Calculated properties

r2SCAN meta-GGA gives Zn4Si2O9H2 (Cm, No. 8) an electron effective mass m* of 0.45 m_e.